DFT results

Al$_{8}$CoIr$_{2}$NiRh$_{2}$ [Imm2, orthorhombic]; optB88-vdW (remark: doubtful: it includes the strain energy of another functional's geometry); energy of mixing ΔE$_{mix}$ (reference states: IrCoRhAl$_{4}$ and IrNiRhAl$_{4}$, both in space group Amm2) 0.864 meV/atom